Compound; Space group; System; Method; Result
GeSi₇; C2/m, #12; -1.5% equibiaxial strain in (010); DFT-LDA; calculated band gap 0.33 eV
Ga₃AlN₄; P4̄3m, #215; -1% equibiaxial strain in (001); GFN1-xTB (tight binding); volume per atom 12.6 Å^3/atom